DFT results

At the HSE level, Hf2Nb2N3 (Imm2) shows an electronic density of states near the Fermi level (within about 0.2 eV) of 0.325 states/eV per atom.
According to PBEsol+DMFT, Tl2PdCl3Br (Amm2) has a maximum long-time d-shell magnetic moment in the paramagnetic phase of 0.009 Bohr magnetons and a largest instantaneous d-electron local moment of 0.808 Bohr magnetons.
According to r²SCAN, Na2ScGaS4 (I-4) has an effective mass of electrons of 0.87 m_0.
According to PET-MAD-S 1.6 (machine-learned potential), PtCu2Al2 (P3m1) has a min. optical phonon freq. at Γ (imag. as negative) of 102.4 1/cm.